- clean cobalt (0001) surface, reaction CCTBA → Co2(CO)5(C6H10)* + CO* (CCTBA = dicobalt hexacarbonyl tert-butylacetylene), 1.47 nm² cell, gas at 10 Pa: transition-state theory on rev-vdW-DF2//r2SCAN+rVV10 (remark: this method missed its lab check on sticking probabilities; from a constrained structure, not a true saddle; with estimated vibrations) log10(k/s⁻¹) from the adsorbed state at 250 °C 9.7
- TiN (100), bare, reaction [C6H5N]H* + LaCp3 → [C6H5N]La(C5H5)2* + CpH (LaCp3 = tris(cyclopentadienyl)lanthanum) at a full inhibitor layer of aniline (bound by aniline → C6H6N* + ½ H2; 4.5 per nm²), less one molecule per cell,, 1.78 nm² cell, gas at 10 Pa: transition-state theory on optB88-vdW//r2SCAN+rVV10 (remark: not checked against measurements; from a constrained structure, not a true saddle; with estimated vibrations) log10(k/s⁻¹) from the adsorbed state at 250 °C -15.0
- clean ruthenium (0001) surface, reaction [C5H14NSi]* + Ru(acac)3 → acac* + [C5H14NSi]Ru(acac)2* (Ru(acac)3 = tris(acetylacetonato)ruthenium) at a full inhibitor layer of (dimethylamino)trimethylsilane (bound by SiMe3(NMe2) → SiC5H14N* + ½ H2; 1.9 per nm²), 1.57 nm² cell, gas at 10 Pa: transition-state theory on optB88-vdW//r2SCAN+rVV10 (remark: not checked against measurements; from a constrained structure, not a true saddle; with estimated vibrations) log10(k/s⁻¹) from the adsorbed state at 250 °C -26.3
- amorphous HfO2 with 6.7 OH/nm², reaction [C5H7O2]* + Hf(MeCp)2Me2 → Me* + [C5H7O2]Hf(MeCp)2Me* (Hf(MeCp)2Me2 = dimethylbis(methylcyclopentadienyl)hafnium) at a full inhibitor layer of acetylacetone (enol) (bound by Hacac + OH* → C5H7O2* + H2O; 3.3 per nm²), less one molecule per cell,, 1.19 nm² cell, gas at 10 Pa: transition-state theory on rev-vdW-DF2//r2SCAN+rVV10 (remark: not checked against measurements; an unconfirmed saddle; one patch of a glass that a learned potential made; with estimated vibrations) log10(k/s⁻¹) from the adsorbed state at 250 °C -9.2
- (2×1)-reconstructed Si(100) with each dimer capped by one NH2 and one H (NH2 groups all on the same side of the row), reaction N-H* + MoCl5 → N-MoCl4* + HCl at a full inhibitor layer of butanethiol (bound by BuSH + NH2* → C4H9S* + NH3; 3.4 per nm²), less one molecule per cell,, 1.18 nm² cell, gas at 10 Pa: transition-state theory on rev-vdW-DF2//r2SCAN+rVV10 (remark: not checked against measurements; from a constrained structure, not a true saddle; the products lie above the transition state; with estimated vibrations) log10(k/s⁻¹) from the adsorbed state at 400 °C 6.0
- clean copper (111) surface, reaction [C6H4N3]* + Ru(tmm)(CO)3 → [C6H4N3]Ru(tmm)(CO)2* + CO (Ru(tmm)(CO)3 = tricarbonyl(trimethylenemethane)ruthenium) at a full inhibitor layer of benzotriazole (bound by benzotriazole → C6H4N3* + ½ H2; 4.7 per nm²), 1.48 nm² cell, gas at 10 Pa: transition-state theory on optB88-vdW//r2SCAN+rVV10 (remark: not checked against measurements; from a constrained structure, not a true saddle; with estimated vibrations) log10(k/s⁻¹) from the adsorbed state at 250 °C -26.2
- bare Mo(110), reaction [C6H17N2Si]* + Mo(MeCp)(CO)2(NO) → [C6H17N2Si]Mo(MeCp)(CO)(NO)* + CO (Mo(MeCp)(CO)2(NO) = dicarbonyl(methylcyclopentadienyl)(nitrosyl)molybdenum) at a full inhibitor layer of bis(dimethylamino)dimethylsilane (bound by SiMe2(NMe2)2 → SiC6H17N2* + ½ H2; 2.0 per nm²), 1.54 nm² cell, gas at 10 Pa: transition-state theory on rev-vdW-DF2//r2SCAN+rVV10 (remark: not checked against measurements; an unconfirmed saddle; with estimated vibrations) log10(k/s⁻¹) from the adsorbed state at 250 °C -11.5
- amorphous Si3N4 with 4.3×10¹⁴ cm⁻² NH2 and 4.3×10¹⁴ cm⁻² NH, reaction Si(NCO)4 → SiC4N4O4* (in which the surface's Si-N bond parts), 1.16 nm² cell, gas at 10 Pa: transition-state theory on HSE06-D3(BJ)//r2SCAN+rVV10 (remark: r2SCAN+rVV10 missed its lab check on sticking probabilities; its edge-sharing tetrahedra may be unusually reactive; one patch of a glass that a learned potential made; the adsorbed and transition states count from slightly different forms of the surface; the reference surface relaxed to a lower form; the slab has a lower form; the surface rearranged as it relaxed; with estimated vibrations) log10(k/s⁻¹) from the adsorbed state at 250 °C 4.2